DFT results

According to r2SCAN+rVV10, Pb2SbBr [#166] has a mean atoms-in-molecules (AIM) basin volume for Pb of 29.3 Å^3, a mean atoms-in-molecules (AIM) basin volume for Sb of 37.8 Å^3 and a mean atoms-in-molecules (AIM) basin volume for Br of 35.9 Å^3.

At the DFT-r2SCAN level, Eu2(C2O4)(HPO3)2·4H2O [P-1] shows a valence-band effective DOS at room temperature of 3.5e+20 per cm³, a spacing between the uppermost valence band and the next one of like spin of 0.01 eV and a splitting between the highest spin-up and highest spin-down valence states of 0.14 eV.

At the DFT-r2SCAN level, Rb2Cd3(SO4)3(OH)2·2H2O [#36] shows a me* (DOS) of 0.57 m₀, an effective density of states in the conduction band at room temperature of 1.1e+19 per cm³, an energy difference between the first and second conduction bands of 1.45 eV, an effective hole mass of 6.2 m₀, a mh* (DOS) of 6.9 m₀ and a valence-band effective DOS at room temperature of 4.5e+20 per cm³.

At the DFT-r2SCAN level, Ta3NiAl2N [#227] shows a Ta 5d orbital occupancy per atom of 3.9, a centre of gravity of the occupied Ta 5d states with respect to the Fermi energy of -2.97 eV, a Ni 3d orbital occupancy per atom of 8.9, a centre of gravity of the occupied Ni 3d states with respect to the Fermi energy of -2.40 eV, an Al 3p orbital occupancy per atom of 2.5 and a centre of gravity of the occupied Al 3p states with respect to the Fermi energy of -3.73 eV.